| Crystal | Symmetry | Case | Theory | Remark | Result |
|---|---|---|---|---|---|
| Al5 Ni4 Ti1 | P4/mmm | - | DFT-r2SCAN | - | lattice constant a 2.855 Å; lattice parameter c 15.44 Å; calculated density 5.510 g/cm3; mean NN distance 2.512 Å; closest atom–atom distance 2.476 Å |
| Co1 Fe6 Mn3 Pt2 | Pmm2 | - | DFT-PBEsol | doubtful | lattice constant a 3.576 Å; b lattice parameter 3.581 Å; lattice parameter c 10.88 Å |
| Ag2 Ga1 Se4 Sn1 | I-4 | - | DFT-r2SCAN | - | lattice constant a 6.085 Å; lattice parameter c 11.87 Å |
| chalcopyrite magnesium germanium diphosphide | - | As_Mg, 1 in 8 | DFT-r2SCAN | - | lattice constant a 5.843 Å; lattice parameter c 10.31 Å; mean distance between the dopant and its 4 nearest neighbours 2.513 Å; relative variation of the volume per atom 0.084 % |
| Bi1 Sc5 Se4 | Immm | - | DFT-r2SCAN | - | lattice constant a 3.943 Å; b lattice parameter 5.600 Å; lattice parameter c 19.68 Å; calculated density 5.730 g/cm3; mean NN distance 2.739 Å; closest atom–atom distance 2.700 Å |
| Co1 Rh2 Ru1 | R-3m | - | DFT-PBEsol | - | lattice constant a 2.639 Å; lattice parameter c 25.54 Å; calculated density 11.83 g/cm3; mean NN distance 2.590 Å; closest atom–atom distance 2.574 Å |
| Cd3 Mg2 Te5 | C2 | - | DFT-r2SCAN | - | lattice constant a 14.56 Å; b lattice parameter 6.518 Å; lattice parameter c 10.30 Å; calculated density 4.913 g/cm3; mean NN distance 2.807 Å; conventional-cell β 134.9 deg |
| Br2 Cl2 Mg1 Na2 | Cmmm | - | DFT-HSE06 | - | lattice constant a 7.960 Å; b lattice parameter 11.80 Å; lattice parameter c 3.906 Å; calculated density 2.725 g/cm3; mean NN distance 2.655 Å; average distance between Mg and its 6 nearest neighbours 2.636 Å |